Computed values

formula  case  method  remark  energy of the final state relative to the neutral passivated site alone and H2 in the gas [eV]
Ga dangling bond (two As and one O neighbours) near the interface of Al2O3 on Ga-terminated GaAs(001)  0.8 Å into the GaAs from interface 1, the upper cation-terminated (001) face of GaAs against Al2O3, total charge 0, reaction: Ga-H + H′2 → Ga-H′ + HH′  HSE06  one path at one site in one model; not checked against measurements  0.71
an N dangling bond (backed by two Ga and one Al) near the interface of Si3N4 on the polar faces of Al0.25Ga0.75N  1.0 Å into the Al0.25Ga0.75N from interface 2, the N face, (000-1), of Al0.25Ga0.75N against Si3N4, total charge 0, reaction: N-H + H′2 → N-H′ + HH′  HISS  one path at one site in one model; an end point may not be fully relaxed; the path dips below its end; not checked against measurements  0.81